Task: estimate the binary-encounter-Bethe (BEB) theory on Hartree-Fock orbitals with an ωB97M-V threshold result for gaseous Ga(acac)2 (name: bis(acetylacetonato)gallium) (remark: not checked against measurements).
Answer: maximum total electron-impact ionization cross section 30.2 Å² and energy of the electron-impact ionisation cross-section maximum 83 eV

Task: estimate the r2SCAN + Landauer transport result for S substituting for Si at the Σ3 (112)[1-10] symmetric tilt grain boundary in fluorite CoSi2 (0.96 solute atoms per nm²) (remark: this method missed its lab check on pure metals' clean boundaries; may not be converged).
Answer: RA_doped − RA_clean -0.26 fΩ m², resistance-area product 1.45 fΩ m², ⟨R⟩, average electron reflection probability 54.0 % and Landauer conductance per unit area 0.3728 ×10¹⁵ S/m²

Task: estimate the HSE06 hybrid DFT result for As_N in aluminium nitride (charge +2, spin 1, about Cs symmetry, nucleus: Al with 4 N at 1.85 to 2.15 Å, 1 As at 2.49 Å and 3 Al at 2.62 Å, 2.49 Å from the atom with the most spin) (remark: the isotropic part lacks core polarization).
Answer: ²⁷Al isotropic hyperfine coupling constant -21.1 MHz and b(²⁷Al) = (A∥ − A_iso)/2 2.23 MHz

Task: estimate the HISS result for interstitial hydrogen near the interface between amorphous HfO₂ and the underlying amorphous InGa₃Zn₂O₈ (on the a-InGa₃Zn₂O₈ side, 1.9 Å from interface 2, bonds: 1 O at charge +1, 1 In at charge -1, Fermi level at the valence band maximum of a-InGa₃Zn₂O₈, chemical potential from H₂ molecules) (remark: one site in one model; not checked against measurements).
Answer: formation energy of the defect with charge q = -1 4.58 eV

Task: estimate the G0W0@PBEsol on r2SCAN+rVV10 geometries result for the perovskite phase of BaTiO₃ (monoclinic Cm structure, constrained to the SrMoO₃ lattice in the (001) film plane) (remark: not checked against measurements).
Answer: computed E_gap 3.97 eV

Task: estimate the PBEsol ΔSCF on r2SCAN+rVV10 geometries result for a surface Ge atom (bonded to 3 Ge, and to Cl of the adsorbate; 0.5 Å below the adsorbate-free surface's top heavy atom; one of 2 alike) beside reacted Cl2 (split into 2 × Cl (on Ge)) on bare Ge(100) slab with p(2×2) dimer buckling (at a coverage of 0.78/nm²) (remark: a 3p hole stands in for the 3d one; other products may be lower).
Answer: Ge 3d5/2 core-electron binding energy (CEBE) from the adsorbate-free substrate's vacuum level on a scale anchored to one measured line 34.22 eV and XPS chemical shift of Ge 3d5/2 from the substrate component 0.40 eV

Task: estimate the r2SCAN meta-GGA result for O vacancy with added H near the amorphous HfO₂/amorphous InGaZn₄O₇ interface (1.8 angstroms inside the HfO₂ (amorphous) from interface 1) (remark: one site in one model; the passivant doesn't stay bonded at the defect; this method missed its lab check).
Answer: O-H bond length, charge state +3 0.975 Å, O-H stretch harmonic vibrational frequency in the +3 charge state 3572 cm^-1, O-H stretch wavenumber with anharmonic correction, charge +3 3374 cm^-1, harmonic vibrational frequency of the O-D stretch, charge +3 2600 cm^-1 and anharmonically corrected O-D stretch wavenumber for charge state +3 2495 cm^-1

Q: What does transition-state theory on rev-vdW-DF2//r2SCAN+rVV10 give for the reaction Ge2H6 → GeH2* + H* + GeH3* (in which further bonds part too) on bare Si0.5Ge0.5(100), with buckled dimers (p(2×2)) (1.22 nm² cell, gas at 10 Pa) (remark: this method missed its lab check on sticking probabilities; a lower path may exist; one random arrangement of the alloy; with estimated vibrations)?
A: The decadic logarithm of the rate coefficient in s⁻¹ for reaction out of the adsorbed state at 250 °C is 5.4.

Task: estimate the r2SCAN meta-GGA result for an O atom (bonded to 3 In and 1 Zn; 2.94 Å from the defect) at an O vacancy (charge 0; the missing O was bonded to 1 In, 1 Ga and 2 Zn; nearest metals In at 1.7 Å, Ga at 1.7 Å, Zn at 2.4 Å, Zn at 2.8 Å and In at 3.6 Å) in non-crystalline InGaZnO₄ (remark: not checked against measurements; a learned potential made the glass; with the core hole its sign may differ).
Answer: initial-state O 1s binding energy relative to the average for oxygen in the defect-free film -0.42 eV and ΔEB(O 1s, initial state) with respect to the same site in the defect-free cell -0.02 eV

Task: estimate the r2SCAN meta-GGA result for C_N in indium mononitride.
Answer: number of singly occupied orbitals in the 0 charge state 1 and m_loc(C), q = 0, PAW-sphere projection 0.22 Bohr magnetons

Task: estimate the LAK on r2SCAN geometries result for an O atom (bonded to 2 In and 1 Ga at 1.85 to 2.20 Å) in amorphous indium gallium zinc oxide with an atomic ratio of In:Ga:Zn = 1:1:2 (sample 1, generated by quenching, no defect introduced) (remark: such values missed their lab check; a learned potential made the glass).
Answer: ¹⁷O C_Q 3.74 MHz

Task: estimate the transition-state theory on r2SCAN-D4//PBE0-D3(BJ) with Lindemann falloff result for the gas-phase reaction Al(dmap)I2 → Al(CH3)I2 + CH3N(CH3)CH2CHO (dmap: 1-dimethylamino-2-propoxide) (remark: the same calculation in ωB97M-V missed its lab check on main-group rates; the saddle lies below the separated products).
Answer: base-10 logarithm of the reaction rate constant in s⁻¹ at 300 °C in N₂ at 100 Pa -11.0

Task: estimate the transition-state theory on optB88-vdW//r2SCAN+rVV10 result for the reaction thiophene → C4H4S* (with its ring open) on bare Mo(110) (1.12 nm² cell, gas at 10 Pa) (remark: r2SCAN+rVV10 missed its lab check on sticking probabilities; the saddle may be that of another motion).
Answer: log₁₀ of the net reaction rate per surface site (s⁻¹) at 150 °C, side reactions ignored 4.4, log₁₀ of the net reaction rate per surface site (s⁻¹) at 250 °C, side reactions ignored 4.4, log₁₀ of the net reaction rate per surface site (s⁻¹) at 350 °C, side reactions ignored 4.4 and log₁₀ of the net reaction rate per surface site (s⁻¹) at 450 °C, side reactions ignored 4.3

Task: estimate the DFT-LDA result for ZrO₂, tetragonal, S.G. P42/nmc, cation sites 12.5% Sc and 12.5% Nb (no applied stress, one SQS realization with cell contents Zr₂₄Sc₄Nb₄O₆₄) (remark: not checked against measurements).
Answer: shortest axis of the pseudocubic unit cell 5.009 Å, length of the middle pseudocubic axis 5.026 Å and longest edge of the pseudocubic cell 5.094 Å

Task: estimate the HSE06 hybrid DFT result for wurtzite-type GaN doped with zinc on 8.33% of the cation sites and oxygen on 8.33% of the anion sites (stress-free, Ga₄₄Zn₄N₄₄O₄ SQS supercell, one configuration, monodomain) (remark: the same calculation in r2SCAN+rVV10 missed its lab check).
Answer: piezoelectric strain constant d33 2.8 pm/V, piezoelectric strain constant d31 -1.4 pm/V, piezoelectric strain constant d15 -3.1 pm/V and film piezoelectric modulus d33,f under substrate clamping, along c 2.08 pm/V

Task: estimate the r2SCAN meta-GGA result for polar orthorhombic (Pca21) Hf₀.₅Zr₀.₅O₂ with La on 3.12% of the cation sites and F on 1.56% of the anion sites (zero stress, single Zr₁₆Hf₁₅LaO₆₃F SQS, single domain, axis 1 ∥ long axis, axis 3 ∥ P (fluorite reference)) (remark: not checked against measurements).
Answer: piezoelectric constant e33 -1.45 C m⁻², piezoelectric constant e31 -1.98 C m⁻², piezoelectric constant e32 -1.65 C m⁻², piezoelectric constant e15 -0.32 C m⁻² and piezoelectric constant e24 0.69 C m⁻²

Q: What does DFT (PBEsol) give for La–Si co-doped polar o-phase ZrO₂ (Pca2_1) with La on 12.5% and Si on 6.25% of cation sites, compensated by vacancies on 3.12% of O sites (no applied stress, one SQS realization with cell contents Zr₂₆La₄Si₂O₆₂) (remark: not checked against measurements; the polar phase is strongly distorted)?
A: The a-axis lattice parameter is 5.343 Å, the lattice constant b is 5.114 Å and the unit-cell parameter c is 5.147 Å.

Q: What does r2SCAN with a full core hole give for an O atom (neighbours Zn at 1.95 Å (which has 4 O), Zn at 2.03 Å (4 O), Zn at 2.10 Å (4 O), In at 2.12 Å (4 O); 2.12 Å from the defect) at an O vacancy (charge +2; the missing O was bonded to 2 In and 2 Zn; nearest metals Zn at 2.0 Å, Zn at 2.4 Å, In at 2.4 Å, In at 2.7 Å and Zn at 3.0 Å) in amorphous In-Ga-Zn oxide (In:Ga:Zn = 5:1:6) (1 eV broadening, energy scale calibrated to ZnO's measured peak) (remark: not checked against measurements; a learned potential made the glass)?
A: The O K-edge σ_abs at peak 1 of 4 is 0.81 Mb, the peak absorption cross section at the oxygen K edge (2nd peak out of 4) is 0.91 Mb, the O K-edge XAS peak height (absolute cross section, 3rd of 4 peaks) is 0.77 Mb and the O K-edge absorption cross section at the 4th of 4 peaks is 0.55 Mb.

Q: What does r2SCAN meta-GGA give for B_Si in alpha-trisilicon tetranitride (at the 6c position, 4 × N at ⟨d⟩ = 1.73 Å)?
A: The nearest-neighbor B-N distance (charge state 0) is 1.59 Å, the off-centre displacement of the B atom at charge 0 is 0.07 Å, the nearest-neighbor B-N distance (charge state -1) is 1.60 Å and the off-centre displacement of the B atom at charge -1 is 0.01 Å.

Task: estimate the r2SCAN+rVV10 result for the reaction Ru(C6H6)(chd·H)* + H2 → RuH(C6H6)(chd·H)* + H* (with that H on an atom that held the fragment) on methylated amorphous SiO2 (a model of SiOCH), with 2.8 Si-CH3 and 1.4 OH per nm², carrying the product of O-H* + Ru(C6H6)(chd) → O-Ru(C6H6)(chd·H)* (surface cell area 1.45 nm²) (remark: one patch of a glass that a learned potential made; the slab may have a lower form).
Answer: dTS(H–O) of the bond formed in the reaction 1.82 Å, dTS(Ru–H) of the bond formed in the reaction 2.13 Å, interatomic H–H distance at the TS for a bond that breaks 0.78 Å and lower bound on the imaginary frequency along the reaction coordinate at the transition state 209 cm^-1

Q: What does r2SCAN meta-GGA give for a Ga atom (bonded to 4 O; 2.62 Å from the defect) at interstitial H (charge -1; as a hydroxyl; nearest metals Ga at 2.4 Å, Ga at 2.4 Å, Ga at 2.5 Å, Ga at 2.5 Å and Ga at 2.6 Å) in amorphous Ga-Zn mixed oxide with a molar Ga-to-Zn ratio of 2:1 (remark: such values missed their lab check; a learned potential made the glass; metals trap two of the electrons, and in HSE06 such forms are almost never as stable as charge +1)?
A: The ⁷¹Ga quadrupolar coupling constant C_Q is -14.7 MHz and the asymmetry parameter of the nuclear quadrupole interaction is 0.65.

Task: estimate the HSE06 ΔSCF on r2SCAN+rVV10 geometries result for a C atom (in C5HF6O2; bonded to 3 F and C; one of 2 alike) of reacted hexafluoroacetylacetone (enol) (split into C5HF6O2 (on Hf) and H (on O)) on OH-terminated amorphous HfO₂ (6.7 OH nm⁻²) (at a coverage of 0.84/nm²) (remark: its lab check passed, but had no case like this; one small patch, and a learned potential made the glass; other products may be lower).
Answer: C 1s core-electron binding energy (CEBE) from the adsorbate-free substrate's vacuum level on a scale anchored to one measured line 297.20 eV

Q: What does transition-state theory on rev-vdW-DF2//r2SCAN+rVV10 give for the reaction O-[C4H12NSi]* + MoCl5 → O-MoCl4* + [C4H12NSi]Cl* at a full inhibitor layer of bis(dimethylamino)dimethylsilane (bound by SiMe2(NMe2)2 + H* → SiC4H12N* + C2H7N; 2.0 per nm²) on amorphous TiO₂ surface with an OH density of 4.1 nm⁻² (supercell area 1.46 nm², p_gas = 10 Pa) (remark: not checked against measurements; one patch of a glass that a learned potential made; the adsorbed precursor is ionized, so this holds only at about one per cell; the product can fall back, so it assumes a further step that takes 1 s; with estimated vibrations)?
A: The log₁₀ of the net reaction rate per surface site (s⁻¹) at 250 °C, side reactions ignored is -8.7, the log₁₀ of the net reaction rate per surface site (s⁻¹) at 400 °C, side reactions ignored is -9.9 and the log₁₀ of the net reaction rate per surface site (s⁻¹) at 550 °C, side reactions ignored is -10.6.

Task: estimate the TASK on r2SCAN geometries result for heavily doped InGaZnO₄ (R3m) in which 3.1×10²¹ aluminum atoms per cm³ replace 25% of the gallium atoms (Ga and Zn ordered into separate layers, periodic impurities in the neutral charge state, lattice vectors from r2SCAN before doping, SOC off) (remark: not checked against measurements).
Answer: change in VBM energy due to doping, with the host atom cores as reference -0.013 eV, band-unfolding weight of the VBM state 99 %, Al contribution to the valence band maximum 0.1 %, host-core-aligned shift of the conduction band minimum (CBM) with doping 0.149 eV, CBM spectral weight 99 % and fraction of the conduction band edge state on aluminum 1.9 %